DFT results

fluorinated wurtzite ZnO (10-10) surface with an F coverage of 11.9 nm⁻², ligand transfer F* + SOCl2 → Cl* + SOFCl, which hands Cl to a top Zn atom (originally bonded to 4 F and 1 O), in-plane supercell area: 1.34 nm2 | RPBE//r2SCAN+rVV10 (remark: not checked against measurements; the surface is metastable, as it has a lower form) | reactant adsorption energy before reaction (negative means binding) 0.69 eV | E(adsorbed products) − E(separated reactants) 1.42 eV | energy of reaction from isolated reactants to desorbed products, with the surface in its most stable structure found -0.36 eV
Zr solute at the Σ5(210)[001] STGB in fcc Cu, 0.86 nm² per solute atom | DFT (r2SCAN) (remark: only its sign was checked against measurements) | Rice-Wang embrittlement energy per solute atom, signed negative for embrittlers and positive for cohesion enhancers, solute at its lowest-energy site on either fracture surface 0.65 eV | change in work of separation per unit area (solute at its most stable site on either fracture surface) 0.12 J/m^2
intermediate in the aqueous cleavage of the Ti-N bond of Ti(OOH)(OH)2-NHTi(OH)3 (a cluster model of titanium nitride in peroxide) by F⁻, 3 further explicit waters, etchant at 1 mol/L, a path on which the metal first binds the new group; at this point: with the bond whole and a new group other than water on the metal | B3LYP-D4/C-PCM | Ti(central)–N(leaving) bond length 2.158 Å | Ti–F distance to the incoming group 1.885 Å | angle between the newly formed bond and the leaving-group bond 143 degrees
zirconium boride in P6/mmm, No. 191, AlB2-type, (10-10)[0001] shear, other stress components relaxed | DFT (r2SCAN) | relative volume change at 1.4% shear strain 0.0 % | relative volume change at 3.5% shear strain 0.1 % | relative volume change at 7% shear strain 0.5 % | relative volume change at 10.5% shear strain 1.1 % | relative volume change at 14% shear strain 2.0 % | relative volume change at 17.5% shear strain 3.1 %
amorphous Al2O3 with 7.2 OH per 100 Å² of surface, reaction O-H* + Mo(PhEt)2 → O-Mo(PhEt)(PhEt·H)* (Mo(PhEt)2 = bis(ethylbenzene)molybdenum) at a full inhibitor layer of (dimethylamino)trimethylsilane (bound by SiMe3(NMe2) + H* → SiC3H9* + C2H7N; 2.7 per nm²), in-plane cell area 1.11 nm², pressure of the gas 10 Pa | transition-state theory on HSE06-D3(BJ)//r2SCAN+rVV10 (remark: not checked against measurements; a spectator ligand has slipped on or left its metal; crowded by its periodic images; one patch of a glass that a learned potential made; the product can fall back, so it assumes a further step that takes 1 s; the slab has a lower form; with estimated vibrations) | log10(r_net / s⁻¹) per site at 150 °C, competing reactions neglected -48.5 | log10(r_net / s⁻¹) per site at 250 °C, competing reactions neglected -42.3 | log10(r_net / s⁻¹) per site at 350 °C, competing reactions neglected -38.1
amorphous SiO2 with 4.1 OH per 100 Å² of surface, dichlorobis(cyclopentadienyl)hafnium adsorbed on a full inhibitor layer of acetic acid (bound by AcOH + OH* → C2H3O2* + H2O; 3.4 per nm²), 1.45 nm² periodic slab model | r2SCAN+rVV10 (remark: one patch of a glass that a learned potential made; the slab has a lower form) | shortest distance from the molecule's Cl to an inhibitor's H 2.65 Å | z(Hf, precursor) − z(top heavy atom, undisturbed layer) 0.9 Å | q_Bader of the adsorbed molecule 0.02 e
elemental ruthenium, vacancy-assisted diffusion of substitutional Zr on Ru sites, path: the lowest for long-range travel | RPBE | diffusion barrier 2.38 eV
polar orthorhombic (Pca21) ZrO2 with Ce on 6.25% of the cation sites, (111) film at +3% biaxial strain, one quasi-random Zr30Ce2O64 cell, uniform polarization reversal with oxygen crossing the cation planes, through Pbcm | HSE06 on r2SCAN+rVV10 geometries (remark: not checked against measurements) | transition-state energy for polarization switching, relative to the initial polar state 191.7 meV per formula unit
the reaction SiF2* → SiF* + F* on Mo(110) | harmonic transition-state theory on RPBE//rev-vdW-DF2 | log10 k_fwd (s⁻¹) at 200 °C 9.3 | log10 k_fwd (s⁻¹) at 300 °C 9.9 | log10 k_fwd (s⁻¹) at 400 °C 10.2 | log10 of the reverse reaction rate per site in s⁻¹ at unit coverages and 300 °C 6.7 | log10 of the reactive sticking coefficient at 300 °C 0.0
OH/H-terminated Ge(100)-(2×1) (one of each per dimer, all OH on the same side of the dimer row), O atom (in ClMoO2; bonded to Mo; one of 2 alike) of the adsorbed product of the step O-H* + MoO2Cl2 → O-MoO2Cl* + HCl, coverage = 0.78/nm2 | HSE06 ΔSCF on r2SCAN+rVV10 geometries (remark: its lab check passed, but had no case like this; the product may have lower forms; less sure, as electrons probably drifted into a level that the hole pulls down) | O 1s binding energy (referenced to the vacuum level of the adsorbate-free surface, calibrated to one measured line) 535.33 eV
reaction Rh(chd)* → Rh* + chd* on Rh(211), chd: 1,3-cyclohexadiene | RPBE//rev-vdW-DF2 (remark: this method puts whole depositions too far uphill) | ΔEr (each adsorbed species calculated separately) -0.14 eV
gas-phase dissociative electron attachment e⁻ + BMe2Cl → BMe2 + Cl⁻ | CCSD(T)//ωB97X-D3(BJ) (remark: not checked against measurements) | thermochemical threshold at 0 K 1.81 eV